Compound & System & Method & Shortest adsorbate-to-substrate O–Ru bond distance [Å] & Longest intra-adsorbate C-C bond length [Å] & C-O bond length of the adsorbed species [Å] \\
\hline
CH3CH(CH3)OH adsorbed on a Ru(0001) slab already carrying 1.9 chd per nm² & 1.59 nm² cell, chd: 1,3-cyclohexadiene & rev-vdW-DF2 & 2.33 & 1.52 & 1.46 \\